compound; space group; system; theory; remark; result; lab value
Pt(775) surface; Fm-3m, cubic; unreconstructed, vicinal to (111); LDA on rescaled PBEsol geometries; not checked against measurements; E_vac − EF 5.90 eV; Pt (Fm-3m): work function 5.6 eV (before Cs adsorption)
Al in place of Hf paired with a vacancy of O at the 180° domain wall on (100) in polar orthorhombic (Pca21) Hf0.5Zr0.5O2; -; with the tetragonal pattern kept and the polar layers in register, cations ordered in planes that alternate along c, charge +1, defect at (0, 0, 0) and (0.25, -0.25, -0.25) of the non-polar parent's cell, 3-fold O site, one defect per 51 Å² of wall; r2SCAN+rVV10; "not checked against measurements; the wall slides freely from some places; the fixed cell favours places midway through a step; the wall is held partway through a step, so it depends on the defects' spacing; uncorrected for its images' field, which can attract the wall"; defect–wall interaction energy, with attraction counted as positive 0.470 eV; -
atomic H coadsorbed with 7.9 preadsorbed O atoms per nm² on Rh(111); -; 1.01 nm² cell; RPBE//rev-vdW-DF2; "the same calculation in rev-vdW-DF2 missed its lab check on clean surfaces; the search may have missed a lower arrangement of the layer"; "reaction energy of formation from gaseous H2 -0.03 eV; adsorption energy penalty vs. the clean surface (positive = weaker binding) 0.34 eV"; -
the gas-phase dissociation InH3(OMe2)⁻ (in loosely held pieces) → InH2(OMe2)⁻ (as loosely held pieces) + H; -; -; ωB97M-V//ωB97X-D3(BJ); not checked against measurements; 0 K dissociation energy 2.19 eV; -
O at the grain boundary of a Σ7 (321)[-111] symmetric tilt bicrystal of bcc Mo; -; interstitial, 1.08 solute atoms per nm²; r2SCAN + Landauer transport; "this method missed its lab check on pure metals' clean boundaries; may not be converged"; "increase in resistance-area product over the clean boundary 0.040 fΩ m²; specific resistance 0.807 fΩ m²; mean reflection coefficient for electrons 49.0 %; Landauer conductance per unit cross-sectional area 0.6077 ×10¹⁵ S/m²"; -
otherwise H-covered Al0.25Ga0.75N(0001); -; "reaction Mg(C5H5)2(g) + NH2* → NH(MgC5H5)* + C5H6(g) (exchange with a surface group; the two bonds swap partners) at a surface Ga atom, H on three top atoms in four, a neighbouring Ga bears H, 1.04 nm² cell"; ωB97M-V//r2SCAN+rVV10; "not checked against measurements; a higher saddle may lie on the way; one random arrangement of the alloy; the saddle covers only a later part of the step; the surface rearranged as it relaxed"; "reaction barrier referenced to the starting point of the path 2.21 eV; ETS − E(separated reactants) 0.28 eV; Ea,rev (from adsorbed products) 0.75 eV"; -
amorphous In-Ga-Zn oxide (In:Ga:Zn = 1:2:1); -; "O atom (bonded to 2 Ga and 1 Zn; 3.75 Å from the defect) at interstitial H (charge +1; as a hydroxyl; nearest metals Ga at 2.4 Å, Ga at 2.4 Å, Ga at 2.7 Å, Ga at 2.8 Å and Ga at 3.2 Å)"; r2SCAN meta-GGA; "not checked against measurements; a learned potential made the glass; includes a lasting rearrangement of the glass; without the cell's charged background, about 0.2 eV higher per unit of positive charge; with the core hole its sign may differ"; "initial-state O 1s core-level binding energy shift relative to the O average in the defect-free film 0.28 eV; initial-state O 1s core-level binding energy shift relative to the same atom in the defect-free structure 0.06 eV"; -
clean Ir(111) surface; -; "surface Ir atom (bonded to 9 Ir, and to C of the adsorbate; 0.1 Å above the adsorbate-free surface's top heavy atom; one of 3 alike) beside the adsorbed product of the step Pt(MeCp)Me3 → Pt(MeCp)Me2* + Me*, coverage 0.98 per nm²"; r2SCAN+rVV10; the product may have lower forms; "shortest Ir–Ir bond 2.71 Å; maximum Ir–Ir bond length 2.76 Å; surface–adsorbate Ir–C bond length 2.14 Å"; -
OH-terminated a-WO3 (4.1 OH/nm²) as a model for tungsten native oxide; -; Hf(NO3)4 adsorbed, 1.46 nm² cell; transition-state theory on ωB97M-V//r2SCAN+rVV10; "not checked against measurements; one patch of a glass that a learned potential made"; "Arrhenius parameter Ea of molecular desorption at 250 °C 1.36 eV; decadic logarithm of the molecular desorption rate constant in s⁻¹ at 150 °C 3.4; decadic logarithm of the molecular desorption rate constant in s⁻¹ at 250 °C 6.5; decadic logarithm of the molecular desorption rate constant in s⁻¹ at 350 °C 8.6; decadic logarithm of the molecular desorption rate constant in s⁻¹ at 450 °C 10.1"; -
LiRhIn2; Fm-3m; r2SCAN structure; PBEsol + Boltzmann transport with a constant mean free path; the same calculation in r2SCAN missed its lab check; "nH(295 K) from the magnitude of the mean Hall coefficient 8.15 ×10²² cm⁻³; Hall mobility per nanometre of carrier mean free path (T = 295 K) 0.810 cm²/Vs"; -
SnFCl⁺ → Cl⁺ + SnF in the gas phase; -; -; ωB97M-V//ωB97X-D3(BJ); not checked against measurements; 0 K dissociation energy 6.60 eV; -
gas-phase ion-pair formation e⁻ + MoCp2Me → MoCp2⁺ + CH3⁻ + e⁻; -; -; r2SCAN-D4//ωB97X-D3(BJ); not checked against measurements; thermochemical threshold Eth(0 K) 7.64 eV; -
coherent, periodic (111) multilayer of perovskite-phase SrTiO3 and CaHfO3; -; 3 and 1 cation planes in turn, stress-free, space group R3, pseudocubic axes a ≤ b ≤ c; DFT-LDA; the same calculation in PBEsol on the r2SCAN+rVV10 structure missed its lab check; "ε∞,aa 5.60; b-axis optical permittivity 5.60; optical dielectric constant along the c axis 5.62"; -
amorphous SiOCN with 11% H (modelled as Si40O40N18C10H14); -; one NO molecule, at one cell's lowest site, centred 3 Å from the nearest atom of the undisturbed glass, closest contact O to H 2.45 Å; r2SCAN+rVV10; "not checked against measurements; the glass is a bond-switching model; the search can miss sites where the gas takes an electron or reacts"; "incorporation energy relative to the isolated gas species (negative if bound) -0.38 eV; solution-energy zero-point correction ΔE_ZPE 0.02 eV"; -
clean GaN(11-20) surface; -; reaction Mg (adatom) + Ga (top layer) → Mg (top layer) + Ga (adatom) (incorporation of an adatom), 1.14 nm² cell; ωB97M-V//r2SCAN+rVV10; not checked against measurements; incorporation energy (negative if favourable) -0.83 eV; -
reaction Si(CH3)3(N(C(CH3)(NCH3))(CH3))* → Me-amd* + Si(CH3)3* on Cu(111); -; Me-amd: N,N'-dimethylacetamidinate; optB88-vdW//rev-vdW-DF2; not checked against measurements; ΔE_rxn (species adsorbed separately) 0.09 eV; -
BaRh3Pb6; Cmcm, orthorhombic; r2SCAN structure, axes c < a < b; r2SCAN meta-GGA; -; ballistic conductance per unit area across the (111) plane 0.391 ×10¹⁵ S/m²; -
non-crystalline In–Ga–Zn oxide with [In]:[Ga]:[Zn] = 10:1:1; -; "O atom (of a hydroxyl; neighbours In at 2.16 Å (which has 6 O), In at 2.16 Å (6 O), Zn at 2.39 Å (5 O); H at 0.985 Å; 0.98 Å from the defect) at interstitial H (charge +1; as a hydroxyl; nearest metals Zn at 2.2 Å, In at 2.5 Å, In at 2.6 Å, In at 2.7 Å and In at 2.9 Å)"; LAK ΔSCF on r2SCAN geometries; "a learned potential made the glass; without the cell's charged background, about 0.2 eV higher per unit of positive charge"; O 1s XPS binding energy shift vs. the mean over O atoms in the defect-free film 1.12 eV; -
an interstitial O2 molecule in amorphous InGaZnO4 (cooled at 270 K/ps); -; -; HSE06 hybrid DFT; "a learned potential made the glass; not checked against measurements, and a related check on crystals missed"; standard deviation over sites beside voids of the effective correlation energy U 0.39 eV; -
amorphous Si3N4 with surface densities of 4.3 NH2 and 4.3 NH per nm²; -; "reaction [C4H7O2]* + Hf(NMe2)4 → NMe2* + [C4H7O2]Hf(NMe2)3 (Hf(NMe2)4 = tetrakis(dimethylamido)hafnium) at a full inhibitor layer of butanoic acid (bound by nPrCOOH + NH2* → C4H7O2* + NH3; 4.3 per nm²), 1.16 nm² cell, gas at 10 Pa"; transition-state theory on HSE06-D3(BJ)//r2SCAN+rVV10; "not checked against measurements; from a constrained structure, not a true saddle; its edge-sharing tetrahedra may be unusually reactive; one patch of a glass that a learned potential made; the final products' energy is unknown; the slab has a lower form; with estimated vibrations"; "base-10 logarithm of the per-site net rate in s⁻¹ at 150 °C, assuming no competing reactions -59.0; base-10 logarithm of the per-site net rate in s⁻¹ at 250 °C, assuming no competing reactions -49.0; base-10 logarithm of the per-site net rate in s⁻¹ at 350 °C, assuming no competing reactions -42.2"; -
aqueous-phase Mo–O bond scission in the MoO3 cluster model MoO2(OH)-OMoO2OH by HO2⁻ without O–O cleavage in the anion; -; 3 further explicit waters, etchant at 1 mol/L, a path on which the metal first binds the new group; ωB97M-V/SMD//B3LYP-D4; "this method missed its lab check; the vibrations don't confirm a saddle; the metal has fewer neighbors than in many solids, so may react far more easily than its film; the metal may hold too few waters; ωB97M-V's barriers on metals are below measured ones; forms with a further bridge, which can be much lower, were left out"; "activation free energy at 25 °C (largest rise from the reactants or any earlier minimum) 49.7 kJ/mol; log10 of the Eyring rate constant per bond (s⁻¹) at 25 °C and 1 M etchant 4.1"; -
non-crystalline In–Ga–Zn oxide with [In]:[Ga]:[Zn] = 2:1:1; -; O atom (bonded to 3 In and 1 Ga at 1.97 to 2.29 Å), defect-free, quenched sample 6; r2SCAN with semicore states; "such values missed their lab check; a learned potential made the glass"; ¹⁷O C_Q -1.46 MHz; -
reaction Ru(C2H5)(Cp)* → Ru(Cp)* + C2H5* on Ru(0001); -; -; optB88-vdW//rev-vdW-DF2; this method puts whole depositions too far uphill; ΔE_rxn (species adsorbed separately) -0.53 eV; -
a 3-layer stack of BN in Ab Ca Ab stacking; -; sites lettered from the bottom, anions in capitals, doped by two symmetric gates, carriers at 300 K, atoms held fixed; DFT-LDA; not checked against measurements; "fraction of the added charge held by layer 1 from the bottom with the stack doped to 0.3×10¹³ holes per cm² 0.13; fraction of the added charge held by layer 2 from the bottom with the stack doped to 0.3×10¹³ holes per cm² 0.75; fraction of the added charge held by layer 3 from the bottom with the stack doped to 0.3×10¹³ holes per cm² 0.13"; -